Computed values

When a chlorine-on-oxygen substitution neighboring a vacant oxygen site in monoclinic ZrO2 [No. 14] (charge -2, spin 1/2, on the O site with 4 Zr at a mean 2.21 Å and the O site with 3 Zr at a mean 2.09 Å, about C1 symmetry, nucleus: Zr with 6 O at 2.06 to 2.26 Å, 3.47 Å from the atom with the most spin) is calculated with r2SCAN on HSE06 geometries (remark: hardly checked against measurements for such a metal; the orbital term is left out, and may be large; the isotropic part lacks core polarization; in a test radical the isotropic part was over 25% off the all-electron value), the axial ⁹¹Zr hyperfine coupling b (A∥ = a + 2b) is -4.35 MHz.

We ran HSE06 on La on Zr's site in HfZrO4 [Pc] (polar orthorhombic phase, Hf and Zr in alternate (001) planes, charge 0, spin 1/2, about C1 symmetry, nucleus: Zr with 7 O at 2.02 to 2.28 Å, 2.12 Å from the atom with the most spin) (remark: a lower, rearranged state exists; the isotropic part lacks core polarization) and found that its axial ⁹¹Zr hyperfine coupling b (A∥ = a + 2b) is -0.81 MHz.